First-principles data

With r²SCAN, we obtain for Sc<sub>6</sub>Ge<sub>2</sub>PTe<sub>3</sub> [C2/m, No. 12] an elastic constant (C44) of 58.7 GPa, an elastic constant (C55) of 58.4 GPa, an elastic constant (C66) of 51.2 GPa, an elastic constant (C15) of -14.2 GPa, an elastic constant (C25) of 14.4 GPa and an elastic constant (C35) of 0.2 GPa.
Calculations on C12H8N2O4S2 [C2/c] with r2SCAN+rVV10 yield an electron density of states mass of 13 m_e, an effective density of conduction states at 300 K of 1.2e+21 per cm³, a distance to the next conduction band of 0.00 eV, a hole mass of 14 m_e, a hole density of states mass of 12 m_e and an effective density of valence states at 300 K of 1e+21 per cm³.
With r2SCAN+U+rVV10, we obtain for Cs<sub>2</sub>MoI<sub>4</sub>Cl<sub>2</sub> [P-1, No. 2] a mean electron effective mass of 1.20 m_e.
With r²SCAN, we obtain for Zr<sub>2</sub>RhCu [P2<sub>1</sub>/m, No. 11] a shear modulus of 39.6 GPa, a Young's modulus of 109 GPa, a Poisson ratio of 0.37, a density of 8.10 g/cm³, a hydrostatic bulk modulus of 140 GPa and a universal anisotropy index of 1.8.
With r²SCAN, we obtain for FeCo<sub>6</sub>Ge<sub>3</sub> [P2<sub>1</sub>/m, No. 11] a formation energy of 0.00 eV/atom.
Calculations on Sn2VF6 [P-3m1] with r2SCAN+U yield a sizes of spin moments (with spin-orbit coupling, V) of 2.31 μB.
Calculations on Rb<sub>2</sub>BeO<sub>2</sub> [P2<sub>1</sub>/c, No. 14] with HSE06 yield a theoretical least direct gap of 4.38 eV and a theoretical band gap with spin-orbit coupling of 4.29 eV.
Calculations on YTeAt [Pmmn, No. 59] with HSE06 yield a theoretical least direct gap of 2.04 eV, a theoretical band gap with spin-orbit coupling of 1.39 eV and a theoretical least direct gap with spin-orbit coupling of 1.46 eV.
With r²SCAN, we obtain for CuSn(SO<sub>4</sub>)<sub>2</sub> [P-1, No. 2] a theoretical least direct gap of 1.37 eV and a theoretical band gap with spin-orbit coupling of 1.28 eV.
Calculations on Sc5Ir4Pd [P4/mmm] with r²SCAN (remark: metallic, and in good metals electrons carry most of the heat) yield a bulk over shear modulus of 2.23, a longitudinal sound speed of 4.90 km/s, a transverse sound speed of 2.60 km/s, a mean sound speed of 2.90 km/s, a Debye temperature of 337 K and a minimum lattice thermal conductivity of 0.86 W/(m K).
With r²SCAN, we obtain for YSc<sub>2</sub>Pd<sub>9</sub> [P4/mmm, No. 123] a states at the Fermi level of 0.52 per eV per atom.
With r²SCAN, we obtain for TaMnFe<sub>4</sub> [F-43m, No. 216] a shear modulus of 106 GPa, a Young's modulus of 265 GPa, a Poisson ratio of 0.24, a density of 9.79 g/cm³, a hydrostatic bulk modulus of 172 GPa and a universal anisotropy index of 0.04.
With r²SCAN, we obtain for CsB<sub>9</sub>H<sub>14</sub> (cesium tetradecahydrononaborate) [P-1, No. 2] a formation energy of -0.19 eV/atom.
With HSE06, we obtain for ZnBeTe<sub>2</sub> [Pmn2<sub>1</sub>, No. 31] a theoretical least direct gap of 2.63 eV, a theoretical band gap with spin-orbit coupling of 2.35 eV and a theoretical least direct gap with spin-orbit coupling of 2.35 eV.
Calculations on Ag<sub>4</sub>Zn<sub>5</sub>Ga<sub>2</sub> [C2/m, No. 12] with r²SCAN yield a permittivity at 633 nm (ε1) of -29 and a permittivity at 633 nm (ε2) of 25.
Calculations on β-lithium stannate with r²SCAN yield a shear modulus of 58.2 GPa, a Young's modulus of 146 GPa, a Poisson ratio of 0.25, a density of 5.03 g/cm³, a hydrostatic bulk modulus of 96.5 GPa and a universal anisotropy index of 2.1. Experimentally, Li2SnO3 (C2/c) has a density of 4.98 g/cm³ (β, single crystal, X-ray density, X-ray diffraction).
With r2SCAN+rVV10 shifted to the HSE06 gap, we obtain for NaPaBr<sub>4</sub> [C2/m, No. 12] a refractive index at long wavelengths of 2.16, an electronic permittivity of 4.67, a refractive index at 589 nm of 1.81, a birefringence at long wavelengths of 0.593, a birefringence at 589 nm of 0.555 and an onset of direct absorption at 1 per μm of 1.12 eV.
With r²SCAN, we obtain for Pd<sub>6</sub>CuIn<sub>5</sub> [Immm, No. 71] an electrons per atom (filled shells, In 5p) of 2.1 and a band centre from the Fermi level (filled shells, In 5p) of -3.85 eV.
With r²SCAN, we obtain for ν-samarium borate a mean electron effective mass of 2.80 m_e.
Calculations on Y<sub>3</sub>ZrZn<sub>2</sub> [P4/mmm, No. 123] with r²SCAN yield a plasma frequency of 2.66 eV, a rms Fermi velocity of 2.74 ×10⁵ m/s, a resistivity times mean free path of 20.5 ×10⁻¹⁶ Ω m², a lowest plasma frequency of 2.41 eV, a highest plasma frequency of 2.77 eV and a resistivity times mean free path along best axis of 19.4 ×10⁻¹⁶ Ω m².
Calculations on LaSc3Al8 [P3m1] with r²SCAN yield a field gradient Vzz (La) of -2.73 ×10²¹ V/m², a field gradient's asymmetry (La) of 0.00, a quadrupole coupling size (La) of 13.6 MHz and a highest NQR line (La) of 2.91 MHz.
With r2SCAN+rVV10, we obtain for the 121Sb Mössbauer spectrum of La4BiSb2Se [P2/m] a mean isomer shift against InSb of 1.14 mm/s.
Calculations on Sr<sub>2</sub>YCoO<sub>6</sub> [I4/mmm, No. 139] with r2SCAN+U yield an electron mass (in the ab plane) of 17 m_e.
Calculations on Ir<sub>3</sub>PtB<sub>3</sub> [R-3, No. 148] with r²SCAN yield a formation energy of -0.18 eV/atom.